Computed values

crystal  space group  system  functional  result
monoclinic NbPt7  C2/m  -  r2SCAN+D3(BJ)-ATM  N(E) within ~0.4 eV of E_F 0.752 states/eV per atom
(010)-oriented orthorhombic Y3RhPd2In2Sn surface  Amm2  6.6 Å thin film  r²SCAN  vacuum work function 3.25 eV
hexagonal Hf2Fe3Sn  P6_3/mmc  -  PBEsol  volume 15.2 A^3/atom
orthorhombic Ba4La4Sb3As  Amm2  -  r²SCAN  volume 37.4 A^3/atom